compound & symmetry & system & functional & remark & result \\
\hline
InGaZnO4 (amorphous, quench rate = 3 K/ps) & - & Ga atom (bonded to 4 O; 2.73 Å from the defect) at interstitial H (charge -1; as H on metal; nearest metals Zn at 1.8 Å, In at 2.0 Å, In at 2.4 Å, Ga at 2.7 Å and Ga at 2.7 Å) & LAK on r2SCAN geometries & such values missed their lab check; a learned potential made the glass; usually not the lowest form at this charge & C_Q(⁷¹Ga) 10.3 MHz \\
reaction Ru(hfac)2* → Ru(hfac)* + hfac* on Ru(0001) & - & hfac: hexafluoroacetylacetonate & optB88-vdW//rev-vdW-DF2 & the same calculation in rev-vdW-DF2 missed its lab check & activation barrier relative to the adsorbed reactant 1.02 eV \\
Si(110), with one H on each top Si atom & - & band of the Mo-Cl stretch of Cl bonded to Mo (mixed with the motion of the slab's own bonds; one mode per cell) at the reacting site after the step Si-H* + MoO2Cl2 → Si-MoO2Cl* + HCl, 1.3 nm² cell & DFT (PBEsol) & not checked against measurements; a dipole slope is far from the other methods'; the product may have lower forms; rough, from few k-points & in-plane infrared intensity Ix + Iy per cell 1.6 km/mol \\
a-SiN:H ([H] = 20 at.%, cell composition Si44N62H26) & - & reaction Si-H + HF → Si-F + H2 of one molecule with one Si-H bond, lowest found in a search over such bonds & PBE0-D3(BJ) on r2SCAN+rVV10 geometries & the same calculation in r2SCAN+rVV10 missed its lab check on reaction energies; the glass is a bond-switching model & reaction energy ΔE (from the isolated molecule and bare glass, byproduct released as gas, negative if favorable) -1.48 eV \\
gaseous TaCl5(OH2) & - & name: aquapentachlorotantalum & binary-encounter-Bethe (BEB) theory on Hartree-Fock orbitals with an ωB97M-V threshold & not checked against measurements; Hartree-Fock's electronic state may differ from DFT's & σ_ion (total, electron impact, 12 eV) 0.148 Å²; σ_ion (total, electron impact, 15 eV) 1.92 Å²; σ_ion (total, electron impact, 20 eV) 6.92 Å²; σ_ion (total, electron impact, 30 eV) 13.7 Å²; σ_ion (total, electron impact, 50 eV) 19.3 Å²; σ_ion (total, electron impact, 70 eV) 20.6 Å² \\
clean (001)-oriented C54 TiSi2 surface & - & Si atom (bonded to N and 3 C) of intact adsorbed SiMe3(NMe2), coverage 0.64 per nm² & r2SCAN ΔSCF on r2SCAN+rVV10 geometries & its lab check passed, but had no case like this; the thin slab distorts; the surface is metastable, as it has a lower form; a bond of the surface opens & initial-state contribution to the Si 2p3/2 core-level shift relative to the substrate peak 0.88 eV \\
substitutional Nb at the Mo site in a freestanding 2H-MoS2 monolayer under a tensile biaxial strain of 4% & - & - & HSE06 hybrid DFT & not checked against measurements & formation energy for q = 0, chemical potentials from bcc Nb and bcc Mo -0.97 eV \\
gaseous Hf(NMe2)2(OEt)⁻ & - & singlet, anion of: bis(dimethylamido)(ethoxo)hafnium & ωB97X-D3(BJ) & - & zero-point energy 6.286 eV \\
shorted MIM structure with TiN(001) plates and a (001)-oriented P4mm BaTiO3 insulator & - & 17 cation planes thick, ending in BaO, rock-salt TiN strained to fit the film, abrupt single-domain model & r2SCAN+rVV10 & not checked against measurements & algebraically smaller principal strain of the electrode made commensurate with the film (compression negative) -6.1 %; highest eigenvalue of the in-plane strain tensor of the electrode matched to the film (tension positive) -6.1 % \\
clean germanium (100) surface with p(2×2) ordering of buckled dimers & - & B2H6 adsorbed, 1.28 nm² cell, gas at 10 Pa & transition-state theory on rev-vdW-DF2//r2SCAN+rVV10 & this method missed its lab check on desorption & lg θeq for molecular adsorption at 250 °C, with no reactions considered -7.9 \\
quartz (O2Si) & P3_221, no. 154 & Al_Si-B_Si, charge -1, spin 1/2, about C1 symmetry, nucleus: B with 4 O at 1.43 to 1.53 Å, part of the defect, 1.53 Å from the atom with the most spin & HSE06 hybrid DFT & HSE06, which gave the structure, may spread the hole too far; in a test radical the isotropic part was over 25% off the all-electron value & isotropic hyperfine parameter a for ¹¹B -16.4 MHz; ¹¹B anisotropic hyperfine constant b (A∥ = a + 2b) 3.24 MHz \\
Cl atom adsorbed on bare ZrN(100) & - & coverage 0.73 per nm² & r2SCAN+rVV10 & the program warned about an electronic state & closest bonding distance of adsorbate Cl to surface Zr 2.50 Å \\